RPBE on rescaled r²SCAN geometries run on copper (Cu) in No. 225, cleavage along a (111) plane doped with Cd at Cu sites, Cd coverage 4.52 atoms nm⁻² or 1 per 4 primitive 1×1 cells, no net cell charge, cleavage through a 2.06 Å interlayer gap (remark: not checked against measurements) finished: relaxed W_sep (total for the two surfaces) = 1.592 J m⁻²
LAK on r²SCAN geometries run on glassy InGaZnO4, Zn atom (bonded to 4 O; 2.52 Å from the defect) at an O vacancy (charge +2; the missing O was bonded to 2 In, 1 Ga and 1 Zn; nearest metals In at 2.3 Å, In at 2.3 Å, Zn at 2.5 Å, Ga at 2.9 Å and Ga at 3.2 Å) (remark: such values missed their lab check; a learned potential made the glass) finished: zinc-67 quadrupolar coupling C_Q = -36.1 MHz
DFT-PBEsol run on AlN(10-10), with one NH2 on each top Al and one H on each top N, band of the symmetric N-H stretch of weakly hydrogen-bonded NH2 bonded to Al (6 modes per cell), 0.9 nm² cell finished: intensity-weighted average harmonic wavenumber = 3303 1/cm
RPBE run on single Cu adatom on Mn-substituted Mo(110) (Mn in 1/4 of the top layer) (remark: not checked against measurements; the added element's arrangement is assumed) finished: lowest hopping diffusion barrier = 0.293 eV
ωB97M-V/C-PCM//B3LYP-D4 run on the aqueous oxidation of the Ge-Si bond of GeH(SiH3)F-SiH3 (a cluster model of SiGe) by HO2⁻, 3 further explicit waters, etchant at 1 mol/L, multistep oxidation (remark: this method missed its lab check; ωB97M-V's barriers for Ge and SiGe are far above those from measured etch rates) finished: Gibbs energy of activation at 25 °C taken as the largest increase from the reactants or any preceding minimum on or off the reaction path = 42.4 kJ mol⁻¹, log₁₀(k_TST/s⁻¹) per bond (25 °C, [etchant] = 1 M) = 5.4
rev-vdW-DF2//r²SCAN+rVV10 run on Sn(acac)2 on a hydroxylated α-Al2O3(0001) slab with 15.3 nm⁻² bridging OH, associative (non-dissociative) adsorption at 0.73 nm⁻² (remark: not checked against measurements) finished: E_ads (negative for stable adsorption) = -1.32 eV
r²SCAN + T-matrix and Boltzmann transport run on cubic boron phosphide, chlorine-on-phosphorus substitution, defects of charge +2, ignoring scattering from mobile carriers (remark: this method missed its lab check on dopants that give free carriers) finished: n_defect for a 10% reduction in κL at 300 K = 1.8e+18 cm^-3, n_defect for a 50% reduction in κL at 300 K = 4.2e+19 cm^-3
harmonic transition-state theory on optB88-vdW//rev-vdW-DF2 run on hydrogen loss from adsorbed SiH2Br2 (SiH2Br2* → SiHBr2* + H*) on the Si/Ti-terminated C54-TiSi2(131) slab with bulk axes a < b < c (remark: the same calculation in rev-vdW-DF2 missed its lab check on barriers; the barrier may be too low, as DFT didn't follow the whole path; it probably has a faster way to split) finished: log10 of the site-normalized backward rate constant in s⁻¹ at unit coverages, 300 °C = 5.9, log10 of the reactive uptake coefficient per gas-surface collision at T = 300 °C = 0.0
DFT-r2SCAN run on Na atom dissolved interstitially in amorphous Zr2Al2O7, q = +1, midgap Fermi level, mean over the most stable site in each supercell (remark: not checked against measurements; a learned potential made the glass) finished: solution energy relative to bulk Na = -1.38 eV, E_sol (ref. free Na atom) = -2.46 eV
PBE0-D3(BJ) run on gas-phase reaction MoF3Cl2 → MoF2Cl2 + F finished: bond dissociation enthalpy at 298 K = 350.2 kJ mol⁻¹, entropy change of the reaction at 298 K and 1 bar = 146 J/(mol K)
r²SCAN+rVV10 run on clean Ta(110), surface Ta atom (bonded to H and 10 Ta, and to O of the adsorbate; level with the adsorbate-free surface's top heavy atom) beside reacted H2O (split into OH (on Ta) and H (on Ta)), adsorption density 0.81 nm⁻² (remark: other products may be lower) finished: Ta-H bond distance = 2.01 Å, length of the shortest tantalum–tantalum bond = 2.80 Å, maximum bond distance r_max(Ta–Ta) = 3.32 Å, surface–adsorbate Ta–O bond length = 2.22 Å
ωB97M-V/SMD//B3LYP-D4 run on intermediate in the aqueous oxidation of the Si-Si bond of Si(SiH3)F2-SiH3 (a cluster model of silicon) by H2O2 with HCl, 3 further explicit waters, etchant at 1 mol/L, its parts already together, multistep oxidation; at this point: adduct finished: Wiberg bond index (WBI) for the Si-Si bond to the departing group = 0.90, central Si atomic charge (IAO) = 1.15 e, leaving-silicon IAO charge = 0.32 e, Si-O WBO (newly formed bond) = 0.45
r²SCAN-D4//ωB97X-D3(BJ) run on the gas-phase dissociative ionization e⁻ + AlMe2(OCH2CF3) → AlMe2 + OCH2CF3⁺ (rearranged) + 2 e⁻ (remark: not checked against measurements) finished: thermodynamic threshold (T = 0 K) = 12.87 eV
B2GP-PLYP-D3(BJ)//ωB97X-D3(BJ) run on gaseous (CF3)2CHOH, name: hexafluoroisopropanol finished: vertical ionisation energy (VIE) = 12.40 eV, ionization energy (adiabatic) = 11.40 eV
r²SCAN+rVV10 run on hydroxylated h-La2O3(0001) with 10.0 OH nm⁻², full inhibitor layer of butanethiol (bound by BuSH + OH* → C4H9S* + H2O), 1.20 nm² surface unit cell, packing density 5.8 molecules/nm² (remark: the slab has a lower form) finished: energy of the highest occupied electronic state of the slab with respect to the vacuum level = -4.86 eV, lowest unoccupied level of the slab relative to vacuum = -1.49 eV
DD-RSH-CAM run on alpha-germanium, substitutional cobalt atom finished: dNN(Co–Ge) at q = 0 = 2.44 Å, displacement of Co from the lattice site in charge state 0 = 0.04 Å, dNN(Co–Ge) at q = -1 = 2.41 Å, displacement of Co from the lattice site in charge state -1 = 0.06 Å, dNN(Co–Ge) at q = -2 = 2.41 Å, displacement of Co from the lattice site in charge state -2 = 0.02 Å
DFT-HSE06 run on quartz (silica) in No. 154, lithium in an interstitial position, charge 0, spin 1/2, about C1 symmetry, nucleus: O with 2 Si at 1.60 to 1.76 Å and 1 Li at 1.82 Å, 1.76 Å from the atom with the most spin (remark: this charge is never the stable one; its structure isn't quite that of the measured centre) finished: ¹⁷O A_iso = -176 MHz, axial component of the ¹⁷O hyperfine tensor, (A∥ − A_iso)/2 = -14.1 MHz, eQV_zz/h at the ¹⁷O nucleus = -4.50 MHz, asymmetry parameter η = 0.54, local spin population from Voronoi analysis = 0.122 electrons, s-projected spin magnetization within the atom's PAW sphere = 0.018 electrons
HSE06-D3(BJ)//r²SCAN+rVV10 with a ωB97M-V cluster correction run on Si(111) with a monolayer of H (one on each outermost Si atom), etch step (*Si)3Si• + Br2(g) → (*Si)3SiBr + Br(g) (the dangling bond taking Br from Br2), simulation box with 1.15 nm² in-plane area (remark: r2SCAN+rVV10 missed its lab check on barriers; a lower path may exist; its electronic state is in doubt; no saddle was found; semilocal DFT tends to lower or remove radicals' barriers) finished: overall Ea (max. rise from any state to a later one, incl. desorption) = 0.29 eV
transition-state theory on rev-vdW-DF2//r²SCAN+rVV10 (no better than guessing on published processes) run on clean Cu(111) vs. amorphous SiO2 with 4.1 OH/nm², initial uptake of (cyclopentadienyl)tris(dimethylamido)hafnium after the inhibitor methanesulfonic acid (100 Pa; a full layer wherever it stays), precursor partial pressure 10 Pa (remark: this method missed its lab check on sticking probabilities; first steps on ideal surfaces, not a film's selectivity; one patch of a glass that a learned potential made; the limits are for a further step that takes 1 s or no time; the slab has a lower form; this approach missed its lab check on selectivity; uptake on Cu(111) is rough; uptake on SiO2 is rough) finished: log10 uptake-rate ratio, Cu(111) over SiO2, at 150 °C (lower bound) = -1.4, upper estimate of log10 of the uptake rate on Cu(111) relative to SiO2 at 150 °C = 11.5
ωB97M(2)//PBE0-D3(BJ) run on gas-phase reaction GaPh3 → GaPh2 + Ph (remark: not checked against measurements) finished: bond dissociation enthalpy at 298 K = 379.3 kJ mol⁻¹
DD-r²SCAN run on β-silicon nitride, osmium-on-silicon substitution, spin magnetic moments of 1 and 0 μB in charge states -1 and -2, respectively, metastable in charge state -2 (remark: one charge is never the lowest (negative U); a lower electronic state was found) finished: ΔQ (-1/-2) = 2.47 amu^½ Å, max. atomic displacement, -1/-2 = 0.15 Å
r²SCAN+rVV10 run on initially clean m-HfO2(-111) with an adsorbed HF density of 1.5 × 10¹⁴ cm⁻², periodic surface cell, 1.31 nm² in area finished: initial mean Bader charge of surface O later bonded to 1 added H = -1.25 e, final-state mean Bader charge of surface oxygen bonded to 1 added H = -1.29 e, average initial length of the O–Hf back bonds left unbroken by the modification, for surface O atoms that bond to 1 added H = 1.968 Å, mean bond distance from surface O carrying 1 added H to its back-bonded Hf neighbours, intact bonds, after modification = 2.172 Å
DFT-PBEsol run on pseudomorphic Nb overlayer on Pt(111) (remark: the same calculation in r2SCAN+rVV10 missed its lab check on wetting) finished: per-atom energy of deposited monolayer 1 relative to the unstrained bulk metal (negative if the film wets the substrate) = -0.13 eV, per-atom energy of added monolayer 2 with the unstrained bulk metal as zero = 0.03 eV, per-atom energy of added monolayer 3 with the unstrained bulk metal as zero = 0.27 eV, formation energy of the first monolayer per unit area, from the bulk metal and the bare substrate = -0.32 J m⁻², energy per atom for the first ML to go subsurface, under the outermost substrate layer = -1.33 eV
optB88-vdW//rev-vdW-DF2 run on cyclo[C(CH(CH3)2)CHCHC(CH2)CHCH] adsorbed on Ru(0001) (remark: the same calculation in rev-vdW-DF2 missed its lab check) finished: energy of formation from CH4(g) and H2(g) = 6.05 eV
r²SCAN+rVV10//rev-vdW-DF2 run on splitting of chemisorbed COH into adsorbed CO and a hydrogen adatom on Si-terminated Mo3Si(110) (remark: not checked against measurements) finished: reaction energy with each species adsorbed separately = -1.10 eV
ωB97M-V//r²SCAN+rVV10 run on hydroxylated (-111) surface of monoclinic ZrO2, with 4.5 bridging OH groups per nm², reaction [C4H9S]* + Ru(tmm)(CO)3 → [C4H9S]Ru(tmm)(CO)2* + CO (Ru(tmm)(CO)3 = tricarbonyl(trimethylenemethane)ruthenium) at a full inhibitor layer of butanethiol (bound by BuSH + OH* → C4H9S* + H2O; 3.0 per nm²), less one molecule per cell,, 1.33 nm² of surface per supercell (remark: not checked against measurements) finished: ΔE, separated reactants → adsorbed products = -0.40 eV, reaction energy to the fully separated products, referenced to the separated reactants = -0.27 eV
r²SCAN+rVV10 run on clean W(110), reaction C2H5S* → C2H4 + SH* at a full inhibitor layer of diethyl sulfide (bound by Et2S → C2H5S* + C2H5*; 2.7 per nm²), 1.48 nm² of surface per supercell finished: lower bound on ν_imag of the transition state = 560 1/cm
DFT-PBEsol run on tetragonal (P42/nmc) Hf0.5Zr0.5O2 with Al on 12.5% of the cation sites and compensating vacancies on 3.12% of the O sites, stress-free, one quasi-random Hf14Zr14Al4O62 cell (remark: not checked against measurements; the tetragonal cell is distorted, and is tetragonal only on average) finished: smallest pseudocubic lattice constant = 5.026 Å, intermediate pseudocubic lattice constant = 5.055 Å, longest pseudocubic axis = 5.129 Å
r²SCAN+rVV10//rev-vdW-DF2 run on the reaction CoH(PF3)4* → Co(PF3)4* + H* on Co/Si-terminated CoSi(100) (remark: this method puts whole depositions too far uphill; the slab's lower magnetic state isn't used) finished: reaction energy with each species adsorbed separately = -0.19 eV
CCSD(T)//ωB97X-D3(BJ) run on the gas-phase dissociation AlH2Br → AlHBr + H (remark: not checked against measurements) finished: bond cleavage energy at 0 K = 3.55 eV
r²SCAN on r²SCAN+rVV10 geometries run on bare TiN(100), intact adsorbed H2S, coverage 0.86 per nm² finished: electron work function (EWF) with adsorbate = 2.48 eV
r²SCAN+rVV10//rev-vdW-DF2 run on splitting of chemisorbed CH2NH into adsorbed CHNH and a hydrogen adatom on Al-terminated RuAl(100) (remark: not checked against measurements) finished: reaction energy with each species adsorbed separately = 0.39 eV